Mg6NiAg2 [P-62m] by r2SCAN (remark: metallic, and in good metals electrons carry most of the heat) -> bulk over shear modulus 2.36, longitudinal sound speed 4.69 km/s, transverse sound speed 2.44 km/s, mean sound speed 2.73 km/s, Debye temperature 307 K, minimum lattice thermal conductivity 0.76 W/(m K)